DFT results

| crystal | symmetry | case | method | remark | result |
|---|---|---|---|---|---|
| bare tetragonal SrTiO3(001), SrO-ended | - | recoil ejection of O from the surface, kick along the outward normal to the O atom, which has 1 O-Ti and 4 O-Sr bonds to the surface and is outermost, 1.21 nm² cell at 0 K, one trajectory after a recoil of 10.05 eV | r2SCAN molecular dynamics | the fragment may still share charge with the slab where its flight was stopped | force pulling the O back (at 4.98 fs) 2.76 eV/Å; force pulling the O back (at 10.36 fs) 3.07 eV/Å; force pulling the O back (at 15.29 fs) 2.97 eV/Å; force pulling the O back (at 21.96 fs) 2.21 eV/Å; force pulling the O back (at 29.52 fs) 1.36 eV/Å; force pulling the O back (at 36.47 fs) 1.16 eV/Å |
| theta-Al2O3 | C2/m | F on O's site next to F on O's site, charge +1, spin 1/2, on the O site with 3 Al at a mean 1.83 Å and the O site with 3 Al at a mean 1.79 Å, about C1 symmetry, nucleus: O with 3 Al at 1.76 to 1.88 Å, 3.07 Å from the atom with the most spin | r2SCAN on HSE06 geometries | this charge is never the stable one | quadrupole coupling eQVzz/h of ¹⁷O 2.96 MHz; net spin on the atom (in its Voronoi cell) 0.047 electrons |
| the aqueous cleavage of the Si-H bond of SiH(OH)2-H by water | - | 3 further explicit waters, in pure water, associative path | r2SCAN-D4/SMD//B3LYP-D4 | this method missed its lab check | Gibbs energy barrier at 25 °C (largest rise from the reactants or any minimum reached first) 77.4 kJ/mol; log10 of the Eyring rate per bond in s⁻¹ (25 °C, in pure water) -0.8 |
| Mg in place of one Ru atom in the top plane of the Ru(10-11) surface | - | - | rev-vdW-DF2 | - | height of Mg above the clean surface's top atoms 0.52 Å; displacement of Mg from the lattice site 0.54 Å; distance from Mg to the nearest Ru 2.74 Å; Bader charge of Mg 1.37 e; largest displacement of a host atom 0.10 Å |
| F-terminated α-quartz SiO2(0001) (9.7 F/nm²) | - | etch step (*O)2SiF2 + H(g) → (*O)SiHF2 + *O• (H• breaking the Si-O back bond, from the Si side), in-plane cell area of 1.44 nm² | r2SCAN+rVV10 | this method missed its lab check on barriers; a lower path may exist; semilocal DFT tends to lower or remove radicals' barriers | activation barrier (from the adsorbed state) 2.26 eV; transition-state energy (relative to the separated reactants) 2.19 eV; reverse barrier 0.40 eV; overall barrier (largest rise from any state to a later one) 2.26 eV |
| bilayer of a-HfO2 on top of a-In2O3 | - | O atom (bonded to 4 In at 2.09 to 2.30 Å; 3.8 Å from the defect's centre; 4.8 Å into the amorphous In2O3 from the interface) at an O vacancy (charge +2; 2.6 Å into the amorphous In2O3 from the interface) in a stack | PBEsol ΔSCF on HSE06 geometries | atoms' shifts narrowly missed their lab check; one small model of the interface; includes a wider rearrangement of the stack | core-level O 1s binding-energy shift (relative to the mean line inside the amorphous In2O3 without the defect) 0.83 eV; initial-state part of the O 1s shift (relative to the mean line inside the amorphous In2O3 without the defect) 0.88 eV; final-state (screening) part of the O 1s shift (relative to the mean line inside the amorphous In2O3 without the defect) -0.05 eV |
| TiAl | #123 | L1₀, equal biaxial tensile strain in (110), normal direction relaxed | r2SCAN | not checked against measurements; in r2SCAN an instability sets in before the peak | ideal biaxial strength (first peak of the true stress) 22.9 GPa; engineering biaxial strain at the peak stress 22 %; ratio of the ideal strength to the biaxial modulus 0.099 |
| amorphous Si2N2O with 1.7 NH2, 3.4 OH and 3.4 NH per nm² | - | Hf atom (bonded to 4 N, and to O of the surface) of intact adsorbed Hf(NMe2)4, coverage 0.85 per nm² | PBEsol ΔSCF on r2SCAN+rVV10 geometries | not checked against measurements; one small patch, and a learned potential made the glass; the surface is metastable, as it has a lower form; less sure for a transition metal in a compound | core-level Hf 4f7/2 binding-energy shift (relative to Hf bonded to 4 N in gaseous Hf(NMe2)4) 0.04 eV |